Calculated properties

Mn at the Ga position in α-Ga2O3 [R-3c] (defect charge +1, spin moment 3 μB, concentration 1·10²⁰ cm⁻³, neglecting scattering by free electrons and holes) was studied in HSE06 (partly with r2SCAN force constants) + T-matrix and Boltzmann transport (remark: the same calculation in r2SCAN missed its lab check on dopants that give free carriers; the defect's scattering is probably a little low; leaves out scattering by the defect's spin or reorientation), where its mean phonon-defect scattering rate τ⁻¹ at 1.5 THz from the force-constant perturbation VK alone equals 0.35 ns⁻¹, its mean phonon-defect scattering rate τ⁻¹ at 2 THz from the force-constant perturbation VK alone equals 1.4 ns⁻¹, its mean phonon-defect scattering rate τ⁻¹ at 3 THz from the force-constant perturbation VK alone equals 12 ns⁻¹, its mean phonon-defect scattering rate τ⁻¹ at 4 THz from the force-constant perturbation VK alone equals 38 ns⁻¹, its mean phonon-defect scattering rate τ⁻¹ at 6 THz from the force-constant perturbation VK alone equals 27 ns⁻¹ and its mean phonon-defect scattering rate τ⁻¹ at 8 THz from the force-constant perturbation VK alone equals 52 ns⁻¹.
Ba at the In position in ZnInGaO4 (zinc indium gallium oxide) [R3m] (ordered host, 1×10²⁰ defects per cm³ in charge state -1, excluding free-carrier scattering) was studied in r2SCAN + T-matrix and Boltzmann transport (remark: this method missed its lab check on dopants that give free carriers; the defect's scattering is probably a little low; the real, disordered material conducts heat much less well), where its mean phonon-defect scattering rate τ⁻¹ at 0.5 THz from the force-constant perturbation VK alone equals 0.017 ns⁻¹, its mean phonon-defect scattering rate τ⁻¹ at 1 THz from the force-constant perturbation VK alone equals 0.30 ns⁻¹, its mean phonon-defect scattering rate τ⁻¹ at 1.5 THz from the force-constant perturbation VK alone equals 39 ns⁻¹, its mean phonon-defect scattering rate τ⁻¹ at 2 THz from the force-constant perturbation VK alone equals 5.9 ns⁻¹, its mean phonon-defect scattering rate τ⁻¹ at 3 THz from the force-constant perturbation VK alone equals 43 ns⁻¹ and its mean phonon-defect scattering rate τ⁻¹ at 4 THz from the force-constant perturbation VK alone equals 53 ns⁻¹.
Within r2SCAN + T-matrix and Boltzmann transport, interstitial Ta in 4H-SiC [P63mc] (4H polytype, charge +3, no free-carrier scattering, 1e20 defects/cm³) (remark: this method missed its lab check on dopants that give free carriers; the defect's scattering is probably a little low) is found to have a mean phonon-defect scattering rate τ⁻¹ at 2 THz from the force-constant perturbation VK alone of 0.37 ns⁻¹, a mean phonon-defect scattering rate τ⁻¹ at 3 THz from the force-constant perturbation VK alone of 2.3 ns⁻¹, a mean phonon-defect scattering rate τ⁻¹ at 4 THz from the force-constant perturbation VK alone of 9.8 ns⁻¹, a mean phonon-defect scattering rate τ⁻¹ at 6 THz from the force-constant perturbation VK alone of 130 ns⁻¹, a mean phonon-defect scattering rate τ⁻¹ at 8 THz from the force-constant perturbation VK alone of 170 ns⁻¹ and a mean phonon-defect scattering rate τ⁻¹ at 12 THz from the force-constant perturbation VK alone of 210 ns⁻¹.